At the r2SCAN+rVV10//rev-vdW-DF2 level, the reaction MoO2F2(g) + 3 H2(g) → Mo(s) + 2 H2O(g) + 2 HF(g) (remark: this method missed its lab check, putting depositions too far uphill) shows an electronic reaction energy of 0.23 eV, a reaction free energy with each gas at 1 bar (200 °C) of 0.57 eV, a reaction free energy with each gas at 1 bar (300 °C) of 0.53 eV and a reaction free energy with each gas at 1 bar (400 °C) of 0.51 eV. According to optB88-vdW//rev-vdW-DF2, the reaction 31/2 [NiCl2]2(g) + 7 H2(g) + 12 SiH4(g) → Ni31Si12(s) + 62 HCl(g) (remark: this method missed its lab check, putting depositions too far uphill) has an electronic reaction energy of -43.51 eV, a reaction free energy with each gas at 1 bar (200 °C) of -55.51 eV, a reaction free energy with each gas at 1 bar (300 °C) of -57.92 eV and a reaction free energy with each gas at 1 bar (400 °C) of -60.37 eV. According to r2SCAN+rVV10//rev-vdW-DF2, the reaction Ru(EtCp)2(g) + 1/3 CH3CH(CH3)OH(g) → Ru(s) + 1/3 CH3C(CH3)O(g) + 14/3 CH3CCH(g) (remark: this method missed its lab check, putting depositions too far uphill) has an electronic reaction energy of 9.21 eV, a reaction free energy with each gas at 1 bar (200 °C) of 5.32 eV, a reaction free energy with each gas at 1 bar (300 °C) of 4.60 eV and a reaction free energy with each gas at 1 bar (400 °C) of 3.89 eV. According to rev-vdW-DF2, the reaction MoF$_5$(gas) + 13/2 SiH$_2$I$_2$(gas) ⟶ MoSi$_2$(solid) + 5/4 SiF$_4$(gas) + 13/4 SiI$_4$(gas) + 13/2 H$_2$(gas) (remark: this method missed its lab check, putting depositions too far uphill) has an electronic reaction energy of -7.61 eV, a reaction free energy with each gas at 1 bar (200 °C) of -8.59 eV, a reaction free energy with each gas at 1 bar (300 °C) of -8.76 eV and a reaction free energy with each gas at 1 bar (400 °C) of -8.94 eV. At the r2SCAN+rVV10//rev-vdW-DF2 level, the reaction 2 Co(acac)3(g) + 9 Al(CH3)3(g) → Co2Al9(s) + 1/2 CH3CHCH2(g) + 27/2 C2H4(g) + 12 CO(g) + 33/2 CH4(g) (acac: acetylacetonate) (remark: this method missed its lab check, putting depositions too far uphill) shows an electronic reaction energy of 15.65 eV, a reaction free energy with each gas at 1 bar (200 °C) of -5.55 eV, a reaction free energy with each gas at 1 bar (300 °C) of -9.62 eV and a reaction free energy with each gas at 1 bar (400 °C) of -13.60 eV. At the r2SCAN+rVV10//rev-vdW-DF2 level, the reaction Ir(acac)(CO)2(g) → Ir(s) + 3/2 C2H4(g) + 4 CO(g) + 1/2 H2(g) (acac: acetylacetonate) (remark: this method missed its lab check, putting depositions too far uphill) shows an electronic reaction energy of 5.20 eV, a reaction free energy with each gas at 1 bar (200 °C) of 1.13 eV, a reaction free energy with each gas at 1 bar (300 °C) of 0.39 eV and a reaction free energy with each gas at 1 bar (400 °C) of -0.36 eV. At the RPBE//rev-vdW-DF2 level, the reaction 20 CoSi2(s) + Co(iPr-amd)2(g) → Si3N4(s) + 21 CoSi(s) + 16 SiC(s) + 17 H2(g) (iPr-amd: N,N'-diisopropylacetamidinate) (remark: this method missed its lab check, putting depositions too far uphill) shows an electronic reaction energy of -4.65 eV, a reaction free energy with each gas at 1 bar (200 °C) of -15.94 eV, a reaction free energy with each gas at 1 bar (300 °C) of -17.53 eV and a reaction free energy with each gas at 1 bar (400 °C) of -19.12 eV. According to RPBE//rev-vdW-DF2, the reaction 2 Ni(acac)2(g) + 7 Al(CH3)3(g) + 4 H2(g) → Ni2Al3(s) + 4 AlH2(acac)(g) + 21 CH3(g) (acac: acetylacetonate) (remark: this method missed its lab check, putting depositions too far uphill) has an electronic reaction energy of 27.11 eV, a reaction free energy with each gas at 1 bar (200 °C) of 17.30 eV, a reaction free energy with each gas at 1 bar (300 °C) of 15.63 eV and a reaction free energy with each gas at 1 bar (400 °C) of 13.99 eV. According to rev-vdW-DF2, the reaction Rh(cod)Cp(g) + 1/4 CH3OH(g) → Rh(s) + cod(g) + CpH(g) + 1/4 CO(g) (cod: 1,5-cyclooctadiene) (remark: this method missed its lab check, putting depositions too far uphill) has an electronic reaction energy of 0.65 eV, a reaction free energy with each gas at 1 bar (200 °C) of -0.31 eV, a reaction free energy with each gas at 1 bar (300 °C) of -0.50 eV and a reaction free energy with each gas at 1 bar (400 °C) of -0.68 eV. According to r2SCAN+rVV10//rev-vdW-DF2, the reaction NiCp2(g) + SiH4(g) → NiSi(s) + 2 CpH(g) + H2(g) (remark: this method missed its lab check, putting depositions too far uphill) has an electronic reaction energy of -1.69 eV, a reaction free energy with each gas at 1 bar (200 °C) of -2.18 eV, a reaction free energy with each gas at 1 bar (300 °C) of -2.30 eV and a reaction free energy with each gas at 1 bar (400 °C) of -2.42 eV. At the r2SCAN+rVV10//rev-vdW-DF2 level, the reaction 2 Al(CH3CH(CH2)CH3)3(g) + 1/2 [RhCl(CO)2]2(g) → RhAl(s) + Al(CH3CH(CH2)CH3)2Cl(g) + 4 CH3C(CH2)CH3(g) + 2 CO(g) + 2 H2(g) (remark: this method missed its lab check, putting depositions too far uphill) shows an electronic reaction energy of 1.33 eV, a reaction free energy with each gas at 1 bar (200 °C) of -3.89 eV, a reaction free energy with each gas at 1 bar (300 °C) of -4.83 eV and a reaction free energy with each gas at 1 bar (400 °C) of -5.77 eV. At the rev-vdW-DF2 level, the deposition of RuAl$_6$(s) from Ru(CO)$_5$(g) and 6 Al(C$_2$H$_5$)$_3$(g), releasing 9 C$_2$H$_4$(g), 9 C$_2$H$_6$(g) and 5 CO(g) (remark: this method missed its lab check, putting depositions too far uphill) shows an electronic reaction energy of 2.37 eV, a reaction free energy with each gas at 1 bar (200 °C) of -7.85 eV, a reaction free energy with each gas at 1 bar (300 °C) of -9.83 eV and a reaction free energy with each gas at 1 bar (400 °C) of -11.76 eV. According to rev-vdW-DF2, the reaction Co(EtCp)2(g) + 2 SiH3N(CH3)2(g) → CoSi2(s) + 2 cyclo[C(CHCH3)CHCHCHCH](g) + 2 HN(CH3)2(g) + 3 H2(g) (remark: this method missed its lab check, putting depositions too far uphill) has an electronic reaction energy of 0.77 eV, a reaction free energy with each gas at 1 bar (200 °C) of -1.93 eV, a reaction free energy with each gas at 1 bar (300 °C) of -2.44 eV and a reaction free energy with each gas at 1 bar (400 °C) of -2.96 eV. According to RPBE//rev-vdW-DF2, the reaction 4 PtSi(s) + PtF6(g) → 5/2 Pt2Si(s) + 3/2 SiF4(g) (remark: this method missed its lab check, putting depositions too far uphill) has an electronic reaction energy of -15.67 eV, a reaction free energy with each gas at 1 bar (200 °C) of -15.81 eV, a reaction free energy with each gas at 1 bar (300 °C) of -15.84 eV and a reaction free energy with each gas at 1 bar (400 °C) of -15.88 eV. According to rev-vdW-DF2, the reaction Ni(Me-amd)2(g) + 2/3 Si3H8(g) → NiSi2(s) + 2 CH3NC(CH3)NCH2(g) + 11/3 H2(g) (Me-amd: N,N'-dimethylacetamidinate) (remark: this method missed its lab check, putting depositions too far uphill) has an electronic reaction energy of 0.30 eV, a reaction free energy with each gas at 1 bar (200 °C) of -2.39 eV, a reaction free energy with each gas at 1 bar (300 °C) of -2.86 eV and a reaction free energy with each gas at 1 bar (400 °C) of -3.33 eV. At the RPBE//rev-vdW-DF2 level, the reaction 21/13 Al3Ta(s) + Al(C2H5)3(g) → 19/13 Al4C3(s) + 21/13 TaC(s) + 15/2 H2(g) (remark: this method missed its lab check, putting depositions too far uphill) shows an electronic reaction energy of 2.08 eV, a reaction free energy with each gas at 1 bar (200 °C) of -2.62 eV, a reaction free energy with each gas at 1 bar (300 °C) of -3.27 eV and a reaction free energy with each gas at 1 bar (400 °C) of -3.93 eV. At the rev-vdW-DF2 level, the net ALD reaction W(CO)$_6$(g) + 2/3 Si$_3$H$_8$(g) → WSi$_2$(s) + 8/3 H$_2$(g) + 6 CO(g) (remark: this method missed its lab check, putting depositions too far uphill) shows an electronic reaction energy of 3.50 eV, a reaction free energy with each gas at 1 bar (200 °C) of -1.19 eV, a reaction free energy with each gas at 1 bar (300 °C) of -2.07 eV and a reaction free energy with each gas at 1 bar (400 °C) of -2.95 eV. According to RPBE//rev-vdW-DF2, the reaction 2 RuCp2(g) + 3 SiH3CH3(g) → Ru2Si3(s) + 23/2 C2H2(g) + 15/2 H2(g) (remark: this method missed its lab check, putting depositions too far uphill) has an electronic reaction energy of 22.22 eV, a reaction free energy with each gas at 1 bar (200 °C) of 10.65 eV, a reaction free energy with each gas at 1 bar (300 °C) of 8.58 eV and a reaction free energy with each gas at 1 bar (400 °C) of 6.48 eV. At the optB88-vdW//rev-vdW-DF2 level, the reaction Ni(tmeda)Cl2(g) + 2 Al(C2H5)3(g) → Ni(s) + 2 Al(C2H5)2Cl(g) + tmeda(g) + C2H4(g) + C2H6(g) (tmeda: tetramethylethylenediamine) (remark: this method missed its lab check, putting depositions too far uphill) shows an electronic reaction energy of -1.53 eV, a reaction free energy with each gas at 1 bar (200 °C) of -3.19 eV, a reaction free energy with each gas at 1 bar (300 °C) of -3.50 eV and a reaction free energy with each gas at 1 bar (400 °C) of -3.81 eV. According to rev-vdW-DF2, the reaction 39 NiSi(s) + Ni(iPr-amd)2(g) → 20 Ni2Si(s) + Si3N4(s) + 16 SiC(s) + 17 H2(g) (iPr-amd: N,N'-diisopropylacetamidinate) (remark: this method missed its lab check, putting depositions too far uphill) has an electronic reaction energy of -6.09 eV, a reaction free energy with each gas at 1 bar (200 °C) of -18.01 eV, a reaction free energy with each gas at 1 bar (300 °C) of -19.75 eV and a reaction free energy with each gas at 1 bar (400 °C) of -21.46 eV. According to optB88-vdW//rev-vdW-DF2, the reaction TiSi(s) + SiH4(g) → TiSi2(s) + 2 H2(g) (remark: not checked against measurements) has an electronic reaction energy of -0.10 eV, a reaction free energy with each gas at 1 bar (200 °C) of -0.64 eV, a reaction free energy with each gas at 1 bar (300 °C) of -0.74 eV and a reaction free energy with each gas at 1 bar (400 °C) of -0.84 eV. According to optB88-vdW//rev-vdW-DF2, the reaction Nb(N(CH3)2)5(g) + 2 SiCl4(g) + 3/2 H2(g) → NbSi2(s) + 5 HCN(g) + 5 CH4(g) + 8 HCl(g) (remark: this method missed its lab check, putting depositions too far uphill) has an electronic reaction energy of 11.87 eV, a reaction free energy with each gas at 1 bar (200 °C) of 1.00 eV, a reaction free energy with each gas at 1 bar (300 °C) of -1.00 eV and a reaction free energy with each gas at 1 bar (400 °C) of -2.99 eV. At the rev-vdW-DF2 level, the reaction Ti(CH3CH(CH3)O)4(g) + 3/2 [AlI3]2(g) + 5/2 H2(g) → Al3Ti(s) + 4 CH3C(CH3)O(g) + 9 HI(g) (remark: this method missed its lab check, putting depositions too far uphill) shows an electronic reaction energy of 15.27 eV, a reaction free energy with each gas at 1 bar (200 °C) of 8.40 eV, a reaction free energy with each gas at 1 bar (300 °C) of 7.18 eV and a reaction free energy with each gas at 1 bar (400 °C) of 5.97 eV.